compound, symmetry, theory, calculated band-gap energy [eV]
orthorhombic CuPtCoTi, "Pmmm, #47", MS2, 0.0